DFT results

WO3 in P-421m, Sn substituting for W, 1 in 8 | EV93 (remark: doubtful: the moment doesn't fit the electron count, so bands are partly filled on this k-mesh) | total magnetization of the cell: 0.878 Bohr magnetons | highest spin magnetic moment among all atomic sites: 0.087 Bohr magnetons
ordered Cu2Mo0.5W0.5Se4 in I-4m2 | r2SCAN+rVV10 | formation enthalpy: -0.38 eV/atom
SrYCuS3 (010) surface in P2_1/m, d_slab = 7.7 Å | HISS | electron affinity χ: 2.57 eV
YPdGe2 in C2/m, Pt_Pd, sublattice concentration 1/8 | PBEsol (remark: doubtful: the cells may differ in a second way, such as a distortion that only some of them made, so their differences needn't come from the stated change) | substitution energy: -0.42 eV
YLuSc2In2O in Cmcm | r2SCAN | average nearest-neighbor distance for lutetium atoms: 2.545 angstrom
LaH6P3O12 in P3, Si_P, sublattice concentration 1/9 | r2SCAN (remark: doubtful: the cell isn't fully relaxed) | total magnetization of the cell: 1 Bohr magnetons | highest spin magnetic moment among all atomic sites: 0.377 Bohr magnetons
Sc2Pd2Sn in R-3m, Sc_Pd[0], simulation box of 35 atoms | r2SCAN | D(E) averaged from about 0.4 eV below to about 0.4 eV above E_F: 0.461 states/eV per atom
Ti6V6Cr2Cu in Fmmm | r2SCAN+rVV10 (remark: doubtful: it includes the strain energy of another functional's geometry) | mixing energy relative to Ti2V2Cu and Ti2V2Cr in the I4/mmm structure: -33.88 meV per atom
Mg3La3AuIn2 in P31m, neutral Mg-on-In antisite, 27-atom cell, from the pure elements | AM05 (remark: doubtful: it includes the strain energy of another functional's geometry) | formation enthalpy: 1.29 eV
Fe2Ir3RhPt3 in Cm | PBEsol+DMFT (remark: not the ground state) | calculated band gap: 0.00 eV
CsAgO in I4/mmm, Cu_i[0], 36-atom supercell, referenced to the pure elements | SevenNet-0 (machine-learned potential) | formation enthalpy: 0.80 eV
Y3PdAl3Si2 in P-62m | PBEsol | D(E) averaged from about 0.2 eV below to about 0.2 eV above E_F: 0.398 states/eV per atom | shear modulus (VRH average): 66.84 GPa | Hill-averaged Young's modulus: 164.5 GPa | elastic stiffness constant C11: 164.7 GPa | elastic stiffness constant C12: 65.36 GPa | elastic stiffness constant C13: 67.12 GPa
Hg3STe2 (010) surface in Cmc2_1, d_slab = 7.7 Å | HSE06 | electron affinity χ: 4.15 eV
ZrNbVN in P4mm | r2SCAN | atomic volume: 14.2 Å3/atom
CoCu6Al in Pmmm, Ga_Co, sublattice concentration 1/4 | HSE06 | D(E) averaged from about 0.4 eV below to about 0.4 eV above E_F: 0.241 states/eV per atom | electron spin polarization in an energy window around E_F: -0.70 % | total magnetization of the cell: 2.049 Bohr magnetons | highest spin magnetic moment among all atomic sites: 2.041 Bohr magnetons
Pt2CuAl3 in P-4m2, Al_Pt[0] (next to 6 Al and 2 Cu), simulation box of 24 atoms | r2SCAN | D(E) averaged from about 0.4 eV below to about 0.4 eV above E_F: 0.383 states/eV per atom
Pt4Ni5 (100) surface in I4/mmm, d_slab = 3.9 Å | PBEsol | work function Φ: 4.90 eV
TaNb2Mn3 in P4/mmm | PBEsol+DMFT | highest long-lived on-site d-electron moment in the paramagnetic (PM) phase: 0.127 Bohr magnetons | maximum instantaneous local moment of a d shell: 1.837 Bohr magnetons | quasiparticle mass enhancement 1/Z: 1.233
Co4Ga in I4/m | PBEsol+SOC | D(E) averaged from about 0.4 eV below to about 0.4 eV above E_F: 1.251 states/eV per atom | highest spin magnetic moment among all atomic sites: 1.319 Bohr magnetons | maximum absolute site-resolved orbital moment m_orb: 0.067 Bohr magnetons
TiW2NbSe8 in P-6m2, In_W, doped with 25% indium | HSE06 | D(E) averaged from about 0.4 eV below to about 0.4 eV above E_F: 0.283 states/eV per atom
La2CrAl3 in P6_3/mmc | r2SCAN | D(E) averaged from about 0.4 eV below to about 0.4 eV above E_F: 0.586 states/eV per atom | electron spin polarization in an energy window around E_F: 9.55 % | highest spin magnetic moment among all atomic sites: 3.747 Bohr magnetons
Pt2Au13 in P-1, V_Au[0] (site 4 of 7), Au-rich environment, 30 atoms per supercell | HSE06 (remark: doubtful: it includes the strain energy of another functional's geometry) | formation enthalpy: 0.75 eV
Ba2Ir3O8 (110) surface in C2/m, d_slab = 5.6 Å | LDA | work function Φ: 3.24 eV
ordered GaSe0.375S0.625 in P1, As_Se (site 1 of 3), sublattice concentration 1/6 | r2SCAN+rVV10 (remark: doubtful) | substitution energy: 1.91 eV